First-principles data

| crystal | symmetry | method | computed band gap [eV] |
|---|---|---|---|
| orthorhombic Sc3VO4Br4 | Fmm2 | rev-vdW-DF2+U | 2.22 |
| orthorhombic SrCa2Zn2 | Cmmm | PBEsol+U | 0.00 |